Simulation summary

| Crystal | Space group | Case | Functional | Remark | Effective mass of electrons [m_0] |
|---|---|---|---|---|---|
| Rb2ZnCdOSe2 | Cm | - | DFT (PBEsol) | - | 0.20 |
| CaGa2SiP4 | I-42m | - | OFR2 | - | 0.13 |
| MgLu2HfO6 | R-3 | - | DFT (r2SCAN) | - | 0.49 |
| SrGa2O4 | Pnma | - | r2SCAN+D3(BJ)-ATM | - | 0.30 |
| CuAlSiSe4 | I-4 | - | DFT (LDA) | - | 0.21 |
| RbAuSe | Cmcm | on the lattice of CsAuSe | MS2 | - | 0.46 |
| CsBrCl2 | R-3m | - | vdW-DF-cx | - | 1.03 |
| Ba4BiAsO8 | Cmmm | - | DFT (r2SCAN) | - | 0.52 |
| In4AlP3Sb2 | Imm2 | - | HISS | - | 0.10 |
| K4GaBr5 | I4 | - | DFT (PBEsol) | - | 0.59 |
| ZnAlAsS | R3m | - | DFT (LDA) | - | 0.15 |
| BeCdGeS4 | I-4 | - | DFT (LDA) | - | 0.24 |
| Sc2Hf2O7 | C2/m | - | DFT (PBEsol) | doubtful | 0.61 |
| AgCuHgSiTe4 | I-4 | - | HSEsol | - | 0.08 |
| GaAl2N3 | I-4m2 | -1% biaxial strain in the (001) plane | MS2 | - | 0.38 |
| Cs5F4Br | C2/m | - | DFT (PBEsol) | - | 0.43 |
| Mg2Hg2S2SeTe | Cm | - | DFT (r2SCAN) | - | 0.13 |
| YInI4 | C2/m | - | r2SCAN+rVV10 | doubtful | 0.92 |
| Sc2GeS4 | C2/m | - | mTASK | - | 0.62 |
| SnPbSe4O12 | P-1 | - | DFT (r2SCAN) | doubtful | 3.28 |
| ScAlN2 | R3m | at 16 GPa | GLLB-SC | doubtful | 1.82 |
| VPtGa | F-43m | - | vdW-DF3-opt1 | doubtful: the gap is so narrow that the bands may be inverted | 0.15 |
| Ge3Si | P-4m2 | - | LAK | - | 0.13 |
| Rb2GeAs2 | Ibam | - | rev-vdW-DF2 | - | 0.16 |
| LiLa2RuO6 | C2/m | - | TASK | not the ground state; doubtful | 1.38 |
| SrCd2Br5Cl | Cm | - | MS1 | - | 0.43 |
| CsCaIrH6 | F-43m | - | r2SCAN+SOC | - | 0.99 |
| CdMg3S3Se | R3m | - | DFT (r2SCAN) | - | 0.25 |
| CsKPb2O3 | C2 | - | r2SCAN+rVV10 | - | 0.52 |
| MgCd4S5 | Imm2 | - | DFT (r2SCAN) | - | 0.19 |
| Rb2BaThS4 | P2/m | - | DFT (PBEsol) | - | 0.71 |
| Ta3VO10 | P1 | - | DFT (r2SCAN) | doubtful | 4.63 |